First-principles data

With r2SCAN + spin-orbit coupling, we obtain for chromium antimonate (CrSbO4) (space group No. 119) a magnetic anisotropy constant K of -0.11 MJ/m³ and an anisotropy energy E_ani of -0.048 meV per magnetic atom.